Simulation summary

According to WC, Nb3Ta2Ti (#166) (at the lattice parameters of Ta2Nb3V) has a DOS near E_F (about ±0.2 eV) of 1.215 states/eV per atom.

According to TM, ordered Mo0.75W0.25 (#223) has a DOS near E_F (about ±0.2 eV) of 0.524 states/eV per atom.